Calculated properties

compound; space group; system; theory; remark; result
ZnGa₁₁N₁₂(11-20) surface; P31m; slab: large; RPBE; -; "adsorption energy of H by RPBE -2.58 eV; adsorption energy of Cl by RPBE -0.66 eV; adsorption energy of H less that of Cl by RPBE -1.92 eV"
NiCu2Au5; P4/mmm; (001) surface; RPBE; -; "adsorption energy of H by RPBE 0.25 eV; adsorption energy of S by RPBE -0.04 eV; adsorption energy of H less that of S by RPBE 0.29 eV"
Mn₂CoAs₃(01-15) surface; R-3m; -; RPBE; -; "adsorption energy of H by RPBE 0.07 eV; adsorption energy of S by RPBE -0.24 eV; adsorption energy of H less that of S by RPBE 0.30 eV"
CoNiSn₃(100) surface; Pnma; -; RPBE; -; adsorption energy of H by RPBE -0.06 eV
Ni₃Be₂(001) surface; P4/mmm; -; RPBE; -; "adsorption energy of H by RPBE -0.45 eV; adsorption energy of OH by RPBE -0.16 eV; adsorption energy of H less that of OH by RPBE -0.28 eV"
IrPd₁₂Pt₃Sb₁₆(10-10) surface; P-3m1; -; RPBE; -; "adsorption energy of H by RPBE -0.16 eV; adsorption energy of S by RPBE -0.15 eV; adsorption energy of H less that of S by RPBE -0.02 eV"
Pt₂Al; Pnma; -; RPBE; -; "adsorption energy of H by RPBE -0.34 eV; adsorption energy of OH by RPBE -0.29 eV; adsorption energy of H less that of OH by RPBE -0.05 eV"
Mg₂Zn; I4/mcm; slab: large; RPBE; -; adsorption energy of H by RPBE -0.07 eV
ScZr₂N₃(10-12) surface; P-3m1; -; RPBE; -; adsorption energy of H by RPBE -0.01 eV
ruarsite (RuAsS); P2₁/c; (100) slab; RPBE; -; adsorption energy of H by RPBE -0.01 eV
Pt6Cu5As; Immm; (123) surface; RPBE; -; "adsorption energy of H by RPBE -0.40 eV; adsorption energy of CH3 by RPBE 0.75 eV; adsorption energy of H less that of CH3 by RPBE -1.15 eV"
Ni₂ZnGa(110) surface; Fm-3m; slab: large; RPBE; -; "adsorption energy of H by RPBE -0.31 eV; adsorption energy of CH3 by RPBE 1.20 eV; adsorption energy of H less that of CH3 by RPBE -1.52 eV"
Pd₆Cu₂AsS(010) surface; P2; -; RPBE; -; adsorption energy of H by RPBE -0.23 eV
ScHf₈TiN₁₂(10-4) surface; P-1; -; RPBE; -; "adsorption energy of H by RPBE -0.69 eV; adsorption energy of S by RPBE -1.31 eV; adsorption energy of H less that of S by RPBE 0.61 eV"
RbRa₂₇In₂₄OSe₁₉(001) surface; Cm; -; RPBE; relaxed again to a volume 8% larger than its try's; adsorption energy of H by RPBE 0.40 eV
MgIr5PtZnGa4; Imm2; (010) surface; RPBE; -; "adsorption energy of H by RPBE -0.70 eV; adsorption energy of OH by RPBE -0.14 eV; adsorption energy of H less that of OH by RPBE -0.56 eV"
WNi₂P₄(0001) surface; P-6m2; -; RPBE; -; adsorption energy of H by RPBE 0.30 eV
LaCuSb2; P4/nmm; (102) surface; RPBE; -; adsorption energy of H by RPBE -0.06 eV
Ni₃Te(001) surface; I4/mmm; -; RPBE; -; adsorption energy of H by RPBE 0.01 eV
LaNi₇Pt₅₆(111) surface; Fm-3m; -; RPBE; -; "adsorption energy of H by RPBE -0.40 eV; adsorption energy of OH by RPBE -0.25 eV; adsorption energy of H less that of OH by RPBE -0.15 eV"
Mo₄CdPbB₄(001) surface; I-42m; slab: large; RPBE; -; adsorption energy of H by RPBE 0.52 eV
ScTiN₂(100) surface; Fd-3m; -; RPBE; -; adsorption energy of H by RPBE 0.56 eV
GeRu₃Te₂(0001) surface; P6₃/mmc; slab: large; RPBE; -; "adsorption energy of H by RPBE 0.39 eV; adsorption energy of OOH by RPBE 4.29 eV; adsorption energy of H less that of OOH by RPBE -3.90 eV"
YPdSb; P63mc; (10-12) surface; RPBE; -; adsorption energy of H by RPBE -0.85 eV